Relaxed structures from a DFT study of interstitial Si near the interface of Si4O5N2 on Si(001)

They can include metastable forms and reference structures, such as a clean host or a free molecule. Learned potentials proposed many of the starting structures, and made any amorphous part.

A periodic cell (H6N22O54Si155, charge -1, net moment 1 μB), relaxed in r2SCAN:
237
Lattice="11.5491 0 0 0 11.5491 0 -0.5436 -0.5228 28.8671" pbc="T T T"
O 10.887 7.346 0.168
O 0.373 11.342 0.335
O 3.283 11.309 0.337
Si 9.284 3.836 0.541
O 5.117 6.031 0.58
Si 4.553 7.548 0.635
Si 4.928 11.258 0.632
Si 10.284 11.333 0.609
Si 2.211 3.593 0.743
Si 5.182 3.293 0.831
Si 9.445 7.46 1.017
Si 2.267 7.594 1.042
Si 1.832 11.353 1.145
Si 9.567 1.78 1.797
O 5.601 8.093 1.759
Si 5.471 5.251 2.025
Si 5.489 1.463 2.126
Si 1.813 5.548 2.081
Si 9.56 9.544 2.06
Si 9.387 5.506 2.209
Si 1.851 1.825 2.262
Si 5.551 9.664 2.27
Si 1.818 9.426 2.404
Si 7.595 1.719 3.247
Si 11.354 1.85 3.41
Si 7.4 5.602 3.4
Si 11.401 5.552 3.437
Si 7.608 9.643 3.421
Si 3.681 5.571 3.528
Si 3.719 1.714 3.64
Si 11.36 9.43 3.567
Si 3.714 9.555 3.732
Si 7.511 3.645 4.715
Si 7.512 7.595 4.708
Si 7.602 -0.057 4.815
Si 11.374 7.474 4.84
Si 11.378 11.444 4.79
Si 3.724 3.679 4.914
Si 11.386 3.69 4.856
Si 3.73 7.515 4.885
Si 3.676 11.435 5.05
Si 9.419 7.523 6.143
Si 9.493 -0.109 6.193
Si 1.764 3.671 6.219
Si 5.673 3.664 6.204
Si 9.424 3.692 6.154
Si 1.765 7.521 6.186
Si 5.67 7.551 6.191
Si 1.695 11.429 6.239
Si 5.691 11.429 6.216
Si 5.682 5.613 7.537
Si 9.434 5.616 7.534
Si 1.744 9.47 7.518
Si 5.665 9.488 7.539
Si 9.467 9.475 7.505
Si 1.753 1.772 7.596
Si 5.665 1.765 7.585
Si 9.476 1.79 7.566
Si 1.772 5.612 7.557
Si 3.695 9.507 8.837
Si 3.715 1.747 8.891
Si -0.154 1.771 8.942
Si 7.568 1.755 8.947
Si -0.167 5.622 8.896
Si 3.728 5.616 8.876
Si 7.556 5.621 8.945
Si -0.156 9.478 8.878
Si 7.571 9.486 8.914
Si 3.719 3.668 10.219
Si -0.142 7.577 10.234
Si 3.725 7.59 10.179
Si -0.136 -0.174 10.288
Si 3.71 -0.162 10.261
Si 7.564 -0.163 10.323
Si -0.138 3.694 10.267
Si 7.554 3.678 10.277
Si 7.566 7.572 10.273
Si 1.821 7.568 11.547
Si 1.817 3.654 11.593
Si 5.609 3.677 11.603
Si 9.486 3.653 11.6
Si 5.604 7.647 11.582
Si 9.507 7.608 11.605
Si 1.81 -0.165 11.651
Si 5.601 -0.172 11.661
Si 9.509 -0.187 11.67
Si 9.553 5.625 12.826
Si 5.588 5.679 12.823
Si 1.876 5.622 12.851
Si 1.778 1.762 13.033
Si 5.594 1.767 12.999
Si 9.502 1.751 13.004
Si 1.861 9.435 12.989
Si 5.66 9.494 13.088
Si 9.431 9.47 13.077
Si 7.566 5.754 14.01
Si -0.043 5.498 14.135
Si 7.545 1.752 14.302
Si 3.744 5.665 14.288
Si -0.082 9.397 14.287
Si -0.149 1.731 14.423
Si 3.695 1.794 14.426
Si 3.725 9.426 14.48
Si 7.53 9.713 14.533
Si 7.542 3.854 15.31
Si -0.014 7.388 15.48
Si 7.567 7.57 15.493
Si -0.048 3.716 15.748
Si 3.719 3.793 15.728
Si -0.175 11.255 15.692
Si 3.613 -0.147 15.784
Si 3.786 7.458 15.869
Si 7.472 0.287 16.198
Si 9.422 4.529 16.482
Si 9.541 6.957 16.576
Si 5.771 4.389 16.717
Si 5.861 6.739 16.888
H 1.643 1.672 17.043
Si 1.744 6.873 16.957
Si 9.54 -0.278 17.145
Si 1.657 0.174 17.067
Si 1.859 4.374 17.098
O 7.532 1.824 17.155
Si 5.388 -0.158 17.301
O 9.911 1.147 17.897
O 6.122 3.802 18.244
N 9.382 4.118 18.203
O 5.183 9.992 18.197
O 9.56 9.98 18.189
N 9.607 7.239 18.314
O 1.353 7.776 18.291
N 5.337 1.214 18.444
Si 6.686 2.29 18.418
Si 10.324 2.646 18.43
O 6.289 6.809 18.483
O 2.072 3.69 18.605
Si 9.642 5.637 19.013
Si 9.361 8.731 19.22
Si 1.807 -0.079 19.44
O 11.17 5.437 19.545
Si 4.363 9.85 19.612
O 3.367 8.573 19.687
N 3.485 -0.217 19.777
O 7.466 2.103 19.845
Si 1.755 8.336 19.752
Si 4.453 1.208 19.88
Si 7.129 6.966 19.857
N 7.784 8.572 19.88
N 1.162 1.482 20.139
Si 2.018 3.055 20.109
N 1.13 9.954 20.062
N 8.449 5.848 20.21
Si 11.007 1.612 20.405
O 10.546 0.053 20.598
O 10.298 9.008 20.588
N 3.552 2.516 20.673
O 7.593 11.144 20.7
O 1.312 7.105 20.788
O 5.439 9.625 20.796
Si 0.443 5.689 20.903
H 6.133 6.824 20.923
O 1.379 4.307 21.039
Si 7.052 9.651 20.974
Si -0.245 10.231 21.041
Si 7.106 1.097 21.088
N 5.437 1.11 21.348
O 10.552 2.394 21.765
Si 8.967 5.586 21.799
N 10.709 5.817 22.091
H 3.076 0.47 22.188
Si 3.993 1.607 22.15
O 8.012 1.563 22.337
O 8.566 4.093 22.281
O 7.377 9.199 22.515
Si 9.181 2.643 22.596
O 8.046 6.615 22.642
O 0.311 10.48 22.587
Si 7.197 7.804 23.313
O 5.596 7.472 23.359
O 3.988 2.083 23.711
H 1.196 4.713 23.788
Si 10.918 6.161 23.759
O 9.56 2.536 24.141
O 10.738 7.753 24.08
Si 0.84 10.974 24.079
O 2.328 0.076 24.349
N 0.832 5.48 24.34
O 3.177 8.134 24.3
H 7.054 4.383 24.381
O -0.178 0.605 24.526
O 9.618 5.542 24.523
Si 4.653 7.548 24.67
Si 3.49 1.073 24.932
N 7.774 7.773 24.932
N 0.802 9.546 25.043
Si 10.38 1.676 25.209
N 7.067 4.979 25.196
Si 8.339 6.116 25.34
Si 10.851 8.784 25.333
O 4.786 0.232 25.441
O 4.558 6.065 25.369
Si 2.133 8.575 25.485
O 9.72 9.928 25.471
N 5.306 8.656 25.81
Si 1.323 5.606 25.988
Si 6.985 8.85 26.039
N 7.221 10.577 26.041
O 9.306 0.9 26.13
O -0.369 2.766 26.075
O 2.972 2 26.155
Si 5.684 5.181 26.177
O 1.762 7.15 26.183
Si 8.852 10.934 26.421
O 2.446 4.532 26.45
Si 5.857 -0.071 26.647
O 2.89 9.457 26.599
O 10.865 7.956 26.719
N 5.053 3.708 26.801
Si 3.364 3.326 27.041
N -0.018 5.311 27.037
N 8.83 6.215 26.964
Si 4.367 9.135 27.154
O 6.411 1.321 27.267
Si -0.381 3.671 27.407
O 6.249 6.06 27.434
Si 10.424 6.562 27.434
O 7.36 8.404 27.562
Si 6.035 2.771 27.92
N 5.045 10.547 27.882
Si 7.578 6.831 27.969
O 9.098 10.678 27.997
O 9.814 3.628 28.245
O 4.254 7.902 28.177
O 0.661 2.913 28.357
O 7.392 3.439 28.485
H 1.2 7.294 28.551
N 3.166 3.003 28.752

A periodic cell (H6N22O54Si155), relaxed in r2SCAN:
237
Lattice="11.5491 0 0 0 11.5491 0 -0.5436 -0.5228 28.8671" pbc="T T T"
O 10.884 7.326 0.155
O 0.385 11.343 0.325
O 3.292 11.312 0.335
Si 9.284 3.829 0.515
O 5.127 6.03 0.577
Si 4.564 7.548 0.63
Si 4.937 11.26 0.622
Si 10.296 11.337 0.594
Si 5.166 3.288 0.829
Si 2.205 3.603 0.773
Si 9.446 7.457 1.006
Si 2.277 7.592 1.036
Si 1.841 11.355 1.139
Si 9.582 1.78 1.786
O 5.607 8.089 1.761
Si 5.482 5.247 2.018
Si 9.576 9.542 2.044
Si 5.499 1.459 2.123
Si 1.831 5.558 2.098
Si 9.411 5.498 2.19
Si 1.863 1.819 2.271
Si 5.565 9.663 2.26
Si 1.832 9.425 2.396
Si 7.611 1.716 3.233
Si 11.364 1.845 3.408
Si 7.422 5.591 3.382
Si 11.415 5.553 3.437
Si 7.626 9.639 3.406
Si 3.702 5.574 3.532
Si 3.733 1.707 3.641
Si 11.374 9.425 3.558
Si 3.728 9.554 3.724
Si 7.534 3.639 4.701
Si 7.536 7.588 4.689
Si 7.623 -0.062 4.799
Si 11.394 7.474 4.839
Si 11.395 11.438 4.785
Si 3.745 3.676 4.908
Si 11.405 3.687 4.851
Si 3.75 7.517 4.883
Si 3.694 11.428 5.047
Si 9.444 3.688 6.146
Si 9.438 7.52 6.135
Si 1.785 3.667 6.213
Si 5.699 3.656 6.188
Si 1.787 7.517 6.189
Si 5.697 7.547 6.176
Si 1.713 11.419 6.236
Si 5.716 11.423 6.2
Si 9.511 11.434 6.184
Si 5.712 5.605 7.516
Si 9.46 5.612 7.525
Si 1.769 9.465 7.524
Si 5.696 9.483 7.52
Si 9.49 9.47 7.497
Si 1.778 1.766 7.586
Si 5.693 1.759 7.567
Si 9.5 1.784 7.555
Si 1.799 5.603 7.558
Si 3.737 9.503 8.828
Si 3.746 1.74 8.873
Si -0.129 1.766 8.93
Si 7.592 1.75 8.933
Si -0.144 5.613 8.895
Si 3.769 5.601 8.862
Si 7.58 5.611 8.93
Si -0.138 9.473 8.878
Si 7.594 9.483 8.9
Si 3.752 -0.162 10.247
Si 3.761 3.653 10.208
Si -0.11 7.568 10.232
Si 3.773 7.577 10.157
Si 7.589 7.565 10.249
Si -0.108 -0.174 10.282
Si 7.589 -0.167 10.308
Si -0.115 3.681 10.263
Si 7.579 3.671 10.265
Si 1.877 7.568 11.519
Si 1.853 -0.167 11.627
Si 9.503 3.631 11.594
Si 1.855 3.653 11.569
Si 5.648 3.654 11.606
Si 5.644 7.617 11.578
Si 9.519 7.582 11.584
Si 5.641 -0.155 11.661
Si 9.526 -0.174 11.656
Si 1.929 5.626 12.818
Si 5.616 5.649 12.828
Si 9.565 5.603 12.813
Si 9.505 1.743 13.025
Si 1.828 1.761 12.995
Si 5.653 1.764 13.042
Si 1.932 9.433 12.959
Si 9.505 9.462 13.027
Si 5.649 9.486 13.052
Si 7.588 5.654 14.026
Si -0.005 5.542 14.07
Si -0.014 9.374 14.228
Si 3.772 5.666 14.29
Si -0.101 1.724 14.359
Si 7.582 1.702 14.421
Si 3.725 1.803 14.417
Si 7.565 9.548 14.432
Si 3.766 9.444 14.503
Si 7.601 3.807 15.437
Si 0.024 7.398 15.457
Si 7.596 7.473 15.499
Si 0.023 3.753 15.595
Si -0.084 11.233 15.591
Si 3.742 3.792 15.729
Si 3.692 -0.108 15.804
Si 3.809 7.463 15.87
Si 7.534 -0.147 15.982
Si 9.557 4.508 16.496
Si 9.593 6.948 16.567
Si 5.773 4.382 16.771
Si 5.868 6.74 16.904
Si 1.689 0.185 17.018
H 1.66 1.68 16.984
Si 1.76 6.875 16.951
Si 9.664 -0.286 17.053
Si 1.849 4.38 17.056
Si 5.479 -0.103 17.339
O 10.214 1.197 17.609
O 7.988 2.022 18.033
N 9.565 4.111 18.214
O 5.208 10.04 18.194
O 9.633 10.04 18.185
O 6.041 3.865 18.339
N 9.601 7.266 18.29
O 1.351 7.754 18.289
N 5.437 1.225 18.545
Si 9.524 2.39 18.542
O 6.324 6.861 18.48
O 1.961 3.688 18.559
Si 6.633 2.436 18.785
Si 9.697 5.663 19.012
Si 9.389 8.766 19.201
Si 1.723 -0.068 19.381
O -0.323 5.565 19.526
O 3.365 8.587 19.642
Si 4.344 9.873 19.585
N 3.419 -0.206 19.71
Si 1.756 8.338 19.744
Si 4.391 1.186 19.918
Si 7.172 7.034 19.851
N 7.801 8.669 19.86
N 0.955 1.517 20.026
N 1.107 9.956 20.027
Si 1.889 3.049 20.059
N 8.473 5.871 20.186
O 7.09 2.404 20.34
Si 10.784 1.529 20.371
O 10.463 -0.048 20.621
N 3.426 2.487 20.624
O 10.332 8.937 20.574
O 7.481 -0.265 20.811
O 1.345 7.132 20.818
O 5.422 9.655 20.765
Si 0.448 5.726 20.918
H 6.173 6.896 20.912
O 1.327 4.304 21.021
Si 7.034 9.727 20.977
Si -0.243 10.179 21.054
Si 6.884 1.151 21.385
N 5.204 1.001 21.489
O 10.358 2.318 21.728
Si 8.957 5.595 21.798
N 10.698 5.816 22.087
H 2.686 0.595 22.163
Si 3.743 1.606 22.16
O 8.519 4.115 22.3
O 7.354 9.226 22.502
O 7.832 1.597 22.618
O 8.04 6.653 22.606
O 0.334 10.433 22.58
Si 9.077 2.651 22.67
O 5.585 7.484 23.347
Si 7.184 7.824 23.301
O 3.827 2.085 23.713
H 1.136 4.667 23.805
Si 10.902 6.157 23.758
O 10.728 7.749 24.067
Si 0.837 10.941 24.084
O 9.629 2.606 24.163
H 7.008 4.416 24.349
N 0.815 5.469 24.333
O 3.163 8.133 24.3
O 2.327 0.017 24.39
O -0.182 0.591 24.477
O 9.59 5.546 24.504
Si 4.642 7.552 24.664
N 7.764 7.78 24.918
Si 3.452 1.059 24.963
N 0.786 9.525 25.053
Si 10.413 1.672 25.202
N 7.043 4.984 25.183
Si 8.316 6.118 25.332
Si 10.834 8.769 25.33
O 4.793 0.264 25.426
O 4.542 6.069 25.362
Si 2.121 8.559 25.492
O 9.71 9.918 25.463
N 5.299 8.662 25.8
Si 1.307 5.588 25.983
Si 6.978 8.857 26.031
N 7.217 10.584 26.033
O 9.311 0.899 26.09
O -0.291 2.706 26.095
O 2.952 1.97 26.202
Si 5.665 5.183 26.172
O 1.75 7.131 26.181
O 2.426 4.511 26.443
Si 8.851 10.939 26.405
Si 5.857 -0.058 26.637
O 2.878 9.441 26.608
O 10.85 7.934 26.709
N 5.035 3.708 26.8
N -0.038 5.285 27.024
N 8.811 6.207 26.953
Si 3.348 3.319 27.052
Si 4.364 9.138 27.148
O 6.418 1.329 27.264
Si -0.389 3.645 27.403
O 6.235 6.062 27.426
Si 10.408 6.54 27.422
O 7.355 8.405 27.552
Si 6.019 2.773 27.921
N 5.04 10.557 27.867
Si 7.565 6.832 27.961
O 9.107 10.695 27.983
O 9.754 3.575 28.152
O 4.27 7.909 28.179
O 0.608 2.931 28.43
O 7.354 3.454 28.525
H 1.198 7.278 28.548
N 3.146 3.011 28.763

A periodic cell (H6N22O54Si155, charge -2), relaxed in r2SCAN:
237
Lattice="11.5491 0 0 0 11.5491 0 -0.5436 -0.5228 28.8671" pbc="T T T"
O 10.889 7.354 0.163
O 0.375 11.348 0.33
O 3.282 11.314 0.335
Si 9.284 3.844 0.548
O 5.117 6.037 0.583
Si 4.551 7.553 0.637
Si 4.928 11.261 0.633
Si 10.284 11.348 0.599
Si 2.212 3.598 0.738
Si 5.185 3.299 0.832
Si 9.448 7.466 1.016
Si 2.265 7.6 1.045
Si 1.832 11.36 1.144
Si 9.567 1.788 1.798
O 5.602 8.101 1.757
Si 5.47 5.257 2.03
Si 5.489 1.468 2.126
Si 1.811 5.551 2.08
Si 9.557 9.554 2.05
Si 9.383 5.515 2.213
Si 1.85 1.832 2.26
Si 5.548 9.67 2.274
Si 1.817 9.433 2.405
Si 7.595 1.727 3.248
Si 11.354 1.857 3.411
Si 7.398 5.612 3.406
Si 11.399 5.558 3.439
Si 7.608 9.652 3.421
Si 3.678 5.576 3.531
Si 3.717 1.721 3.64
Si 11.355 9.439 3.564
Si 3.711 9.56 3.736
Si 7.509 3.652 4.719
Si 7.509 7.606 4.714
Si 7.602 -0.048 4.816
Si 11.371 7.483 4.84
Si 11.376 11.452 4.792
Si 3.723 3.684 4.918
Si 11.384 3.696 4.858
Si 3.728 7.521 4.89
Si 3.674 11.443 5.052
Si 9.418 7.53 6.149
Si 1.692 -0.113 6.243
Si 5.691 -0.11 6.217
Si 9.492 -0.102 6.197
Si 1.76 3.676 6.222
Si 5.672 3.67 6.21
Si 9.422 3.698 6.159
Si 1.76 7.528 6.19
Si 5.667 7.562 6.199
Si 5.68 5.62 7.543
Si 9.434 5.621 7.54
Si 1.739 9.477 7.523
Si 5.663 9.503 7.543
Si 9.466 9.483 7.511
Si 1.748 1.778 7.601
Si 5.663 1.771 7.592
Si 9.475 1.796 7.573
Si 1.767 5.618 7.56
Si 3.692 9.52 8.838
Si 3.71 1.755 8.898
Si -0.169 5.626 8.907
Si 3.724 5.624 8.878
Si -0.159 9.483 8.888
Si 7.569 9.494 8.919
Si -0.157 1.78 8.952
Si 7.568 1.761 8.955
Si 7.556 5.625 8.952
Si 3.71 3.677 10.227
Si -0.144 7.581 10.245
Si 3.72 7.601 10.173
Si -0.141 -0.168 10.299
Si 3.697 -0.153 10.27
Si 7.565 -0.157 10.335
Si -0.14 3.699 10.283
Si 7.557 3.683 10.288
Si 7.569 7.578 10.276
Si 1.827 7.57 11.549
Si 1.815 3.67 11.612
Si 5.605 3.686 11.605
Si 9.486 3.661 11.619
Si 9.504 7.596 11.617
Si 5.6 7.651 11.573
Si 1.799 -0.152 11.671
Si 5.593 -0.165 11.66
Si 9.51 -0.181 11.69
Si 5.588 5.69 12.823
Si 1.848 5.641 12.865
Si 9.584 5.624 12.858
Si 5.584 1.774 12.999
Si 9.513 1.76 13.029
Si 1.849 9.435 12.994
Si 1.759 1.779 13.057
Si 5.652 9.495 13.078
Si 9.434 9.463 13.084
Si 7.571 5.763 14.003
Si -0.032 5.357 14.192
Si 7.537 1.759 14.296
Si 3.735 5.672 14.277
Si -0.084 9.346 14.306
Si 3.688 1.802 14.432
Si -0.152 1.717 14.475
Si 3.722 9.424 14.475
Si 7.518 9.712 14.522
Si 7.508 3.864 15.298
Si -0.019 7.311 15.457
Si 7.563 7.575 15.494
Si 3.693 3.809 15.724
Si -0.185 11.213 15.697
Si 3.612 -0.15 15.78
Si 3.777 7.457 15.866
Si -0.127 3.521 16.046
Si 7.463 0.279 16.18
Si 9.355 4.556 16.491
Si 9.529 6.954 16.578
Si 5.747 4.389 16.708
Si 5.853 6.738 16.883
H 1.66 1.655 17.027
Si 1.738 6.864 16.954
Si 9.52 -0.302 17.145
Si 1.654 0.155 17.062
O 7.516 1.822 17.13
Si 1.854 4.379 17.122
Si 5.388 -0.162 17.297
O 9.832 1.081 17.958
Si 10.418 2.631 18.219
O 6.11 3.796 18.232
N 9.367 4.109 18.199
O 9.535 9.942 18.167
O 5.185 9.986 18.195
N 9.611 7.221 18.321
O 1.353 7.785 18.283
N 5.346 1.206 18.446
Si 6.693 2.291 18.406
O 6.281 6.809 18.481
O 2.134 3.711 18.631
Si 9.634 5.605 19.005
Si 9.362 8.713 19.216
Si 1.822 -0.073 19.435
O 11.167 5.417 19.547
Si 4.368 9.845 19.61
Si 1.754 8.338 19.745
O 3.368 8.571 19.692
N 3.498 -0.221 19.783
O 7.463 2.104 19.839
Si 4.469 1.201 19.884
Si 7.127 6.955 19.851
N 7.787 8.558 19.887
N 1.194 1.487 20.129
Si 2.046 3.056 20.118
N 1.14 9.958 20.061
N 8.445 5.842 20.21
Si 11.017 1.652 20.28
O 10.57 0.084 20.55
O 10.296 9.03 20.581
N 3.578 2.513 20.691
O 7.606 11.135 20.694
O 1.307 7.102 20.781
O 5.445 9.617 20.794
Si 0.445 5.679 20.894
H 6.134 6.813 20.922
Si 7.058 9.645 20.968
Si -0.246 10.261 21.014
Si 7.121 1.091 21.076
O 1.395 4.309 21.051
N 5.454 1.091 21.354
O 10.528 2.435 21.643
Si 8.966 5.583 21.791
N 10.709 5.812 22.089
H 3.097 0.458 22.199
Si 4.013 1.596 22.153
O 8.029 1.559 22.325
O 8.553 4.1 22.291
Si 9.201 2.648 22.537
O 7.379 9.202 22.517
O 0.3 10.501 22.576
O 8.057 6.615 22.652
Si 7.205 7.806 23.309
O 5.604 7.469 23.36
O 4.002 2.08 23.715
H 1.236 4.758 23.76
Si 10.918 6.159 23.75
O 9.633 2.542 24.072
O 10.732 7.752 24.072
Si 0.847 10.972 24.062
O 2.338 0.068 24.346
N 0.834 5.485 24.338
O 3.183 8.129 24.298
H 7.061 4.392 24.372
O -0.153 0.601 24.548
O 9.629 5.541 24.535
Si 4.659 7.546 24.669
Si 3.495 1.07 24.928
N 7.777 7.774 24.933
N 0.807 9.54 25.026
Si 10.387 1.683 25.18
N 7.074 4.978 25.195
Si 8.344 6.119 25.337
Si 10.853 8.785 25.32
O 4.787 0.228 25.446
O 4.564 6.063 25.368
Si 2.136 8.573 25.479
O 9.725 9.933 25.464
N 5.309 8.653 25.812
Si 1.326 5.607 25.983
Si 6.987 8.85 26.038
N 7.22 10.576 26.04
O 9.278 0.914 26.069
O -0.393 2.768 26.079
O 2.976 1.998 26.153
Si 5.692 5.18 26.174
O 1.77 7.151 26.186
O 2.45 4.532 26.445
Si 8.852 10.947 26.398
Si 5.858 -0.073 26.649
O 2.892 9.459 26.594
O 10.867 7.96 26.709
N 5.057 3.707 26.799
Si 3.366 3.326 27.037
N -0.014 5.315 27.033
N 8.832 6.217 26.963
Si 4.367 9.135 27.153
O 6.41 1.318 27.271
Si -0.382 3.677 27.406
O 6.253 6.06 27.433
Si 10.427 6.567 27.429
O 7.363 8.406 27.563
Si 6.038 2.772 27.921
N 5.046 10.544 27.883
Si 7.581 6.833 27.968
O 9.111 10.718 27.978
O 4.25 7.901 28.175
O 0.671 2.917 28.343
O 9.826 3.648 28.266
O 7.401 3.437 28.476
H 1.202 7.3 28.552
N 3.171 3.008 28.75

A periodic cell (H6N22O54Si155, charge +2), relaxed in r2SCAN:
237
Lattice="11.5491 0 0 0 11.5491 0 -0.5436 -0.5228 28.8671" pbc="T T T"
O 10.892 7.31 0.2
O 0.364 11.343 0.295
O 3.271 11.31 0.309
Si 10.273 11.402 0.526
Si 9.273 3.838 0.585
O 5.115 6.017 0.572
Si 4.541 7.531 0.631
Si 4.913 11.247 0.614
Si 2.178 3.545 0.66
Si 5.185 3.275 0.835
Si 9.44 7.449 1.032
Si 2.247 7.576 1.018
Si 1.817 11.339 1.113
Si 9.54 1.781 1.819
O 5.564 8.076 1.779
Si 5.449 5.239 2.022
Si 1.767 5.512 2.017
Si 9.527 9.577 1.983
Si 5.468 1.443 2.131
Si 1.816 1.812 2.23
Si 9.347 5.508 2.24
Si 5.519 9.655 2.262
Si 1.793 9.413 2.373
Si 7.564 1.709 3.262
Si 11.336 1.85 3.411
Si 11.382 5.546 3.422
Si 7.358 5.601 3.415
Si 7.588 9.648 3.391
Si 3.627 5.548 3.49
Si 11.322 9.445 3.517
Si 3.681 1.71 3.622
Si 3.675 9.551 3.718
Si 7.477 3.641 4.724
Si 7.478 7.604 4.697
Si 7.567 -0.074 4.818
Si 11.341 7.485 4.803
Si 11.354 11.44 4.778
Si 3.688 3.675 4.901
Si 11.365 3.694 4.855
Si 3.681 7.499 4.851
Si 3.635 11.429 5.037
Si 9.393 7.522 6.12
Si 1.737 3.674 6.222
Si 5.63 3.659 6.204
Si 9.398 3.694 6.15
Si 1.724 7.523 6.167
Si 5.618 7.541 6.163
Si 1.663 11.424 6.24
Si 5.645 11.411 6.216
Si 9.469 11.433 6.182
Si 5.638 5.617 7.532
Si 9.408 5.624 7.525
Si 1.705 9.462 7.516
Si 5.601 9.456 7.533
Si 9.442 9.466 7.49
Si 1.725 1.772 7.596
Si 5.62 1.756 7.581
Si 9.449 1.786 7.553
Si 1.739 5.622 7.557
Si 3.679 1.748 8.909
Si 7.535 1.748 8.924
Si 11.364 1.772 8.935
Si 3.691 5.63 8.892
Si 7.522 5.628 8.93
Si 11.35 5.626 8.901
Si 3.639 9.482 8.857
Si 7.53 9.458 8.872
Si 11.358 9.47 8.882
Si 3.687 3.681 10.236
Si 7.522 3.68 10.247
Si 3.664 7.583 10.24
Si -0.174 -0.173 10.279
Si 3.659 -0.177 10.264
Si -0.17 3.692 10.265
Si -0.163 7.574 10.255
Si 7.546 7.574 10.273
Si 7.503 11.354 10.265
Si 5.569 -0.156 11.638
Si 9.442 3.637 11.58
Si 1.776 3.66 11.607
Si 5.601 3.711 11.598
Si 1.755 7.536 11.644
Si 9.489 7.565 11.626
Si 5.591 7.689 11.588
Si 9.432 11.323 11.605
Si 1.763 -0.181 11.661
Si 5.603 5.729 12.813
Si 9.359 1.696 12.921
Si 9.546 5.572 12.861
Si 1.728 1.756 13.021
Si 5.544 1.782 12.969
Si 1.796 5.565 12.969
Si 1.819 9.45 13.049
Si 5.619 9.548 13.108
Si 9.469 9.463 13.056
Si 7.577 5.818 14.035
Si 11.26 1.569 14.26
Si 7.455 1.776 14.326
Si -0.146 5.351 14.302
Si 3.772 5.733 14.263
Si 3.666 1.84 14.403
Si -0.114 9.34 14.377
Si 3.701 9.514 14.524
Si 7.577 9.626 14.489
Si 7.36 3.907 15.267
Si -0.029 7.295 15.555
Si 7.641 7.573 15.613
Si -0.209 -0.285 15.739
Si 11.031 3.356 15.709
Si 3.814 3.858 15.655
Si 3.686 -0.026 15.839
Si 3.845 7.524 15.844
Si 7.56 0.033 15.957
Si 9.005 3.88 16.788
Si 5.724 4.498 16.791
Si 9.607 7.089 16.826
Si 1.847 6.827 16.882
Si 5.878 6.841 16.947
Si 1.654 0.35 17.019
Si 9.583 -0.054 17.305
Si 5.567 -0.044 17.29
Si 1.02 2.662 17.325
Si 2.357 4.511 17.323
N 9.417 5.419 17.476
O 8.281 2.769 17.835
O 5.449 10.081 18.181
O 9.28 10.181 18.203
O 1.518 7.55 18.317
N 5.589 1.331 18.431
O 6.022 3.953 18.354
O 10.176 1.002 18.487
O 6.369 7.021 18.511
N 9.907 7.664 18.493
Si 6.854 2.59 18.63
O 2.801 4.438 18.957
Si 9.781 6.033 19.014
N 0.56 2.8 19.2
H 0.012 3.683 19.219
Si 1.892 11.092 19.224
Si 9.389 9.05 19.344
O 3.618 8.46 19.519
Si 4.543 9.804 19.521
N 3.561 -0.285 19.558
O -0.351 5.424 19.596
Si 2.031 8.102 19.724
Si 4.446 1.216 19.752
Si 10.986 1.531 19.759
Si 7.2 7.078 19.902
N 1.384 9.651 20.039
O 7.358 2.286 20.129
Si 2.129 3.476 20.075
N 8.533 5.936 20.144
N 7.891 8.671 20.058
O 0.509 0.307 20.242
N 3.212 2.27 20.564
O 10.317 9.693 20.599
O 1.475 7.038 20.84
O 5.483 9.666 20.817
O 7.565 -0.301 20.883
H 6.187 6.868 20.933
O 10.134 1.989 21.026
Si 0.467 5.751 20.994
Si 7.08 9.719 21.127
Si 0.189 10.301 21.052
O 1.413 4.406 21.214
N 5.276 1.14 21.292
Si 6.97 1.169 21.258
Si 9.02 5.615 21.757
H 2.948 0.235 22.108
Si 3.777 1.437 22.082
O 8.775 4.05 22.058
N 10.728 5.929 22.102
Si 9.215 2.531 22.309
O 7.856 1.665 22.518
O 8.033 6.578 22.593
O 7.357 9.202 22.637
O 0.501 10.609 22.589
O 5.606 7.407 23.356
Si 7.201 7.746 23.351
O 3.843 1.992 23.598
O 10.111 2.385 23.614
H 1.172 4.671 23.809
Si 10.911 6.144 23.811
O 10.708 7.717 24.146
Si 0.963 10.933 24.185
N 0.829 5.455 24.349
O 3.198 8.072 24.297
O 2.47 -0.063 24.394
H 7.082 4.271 24.44
O 9.589 5.466 24.474
O 0.011 0.562 24.704
Si 4.674 7.495 24.684
Si 3.539 1.043 24.939
N 7.792 7.706 24.947
Si 10.436 1.669 25.03
N 0.831 9.466 25.026
N 7.081 4.922 25.211
O 4.886 0.287 25.407
O 4.577 6.016 25.375
Si 8.352 6.051 25.365
Si 10.861 8.765 25.381
Si 2.166 8.509 25.492
O 9.756 9.931 25.451
O 9.159 0.926 25.674
N 5.333 8.614 25.808
O 10.946 2.831 26.003
Si 1.334 5.565 26.004
Si 7.012 8.816 26.046
N 7.229 10.54 26.017
O 2.99 1.98 26.124
Si 5.699 5.138 26.194
O 1.777 7.104 26.198
Si 8.847 11.004 26.284
O 2.465 4.494 26.429
O 2.913 9.419 26.586
Si 5.894 -0.086 26.652
N 5.071 3.664 26.807
O 10.875 7.956 26.773
Si 3.379 3.295 27.04
N -0.012 5.284 27.04
N 8.861 6.172 26.973
Si 4.391 9.109 27.15
O 6.46 1.289 27.296
Si -0.414 3.645 27.386
O 6.271 6.044 27.426
Si 10.446 6.541 27.468
O 7.412 8.384 27.564
Si 6.063 2.742 27.936
N 5.049 10.536 27.862
O 9.164 10.974 27.869
Si 7.6 6.803 27.975
O 0.719 2.836 28.188
O 4.278 7.884 28.179
O 9.89 3.626 28.376
O 7.429 3.431 28.457
H 1.192 7.3 28.527
N 3.175 2.968 28.742
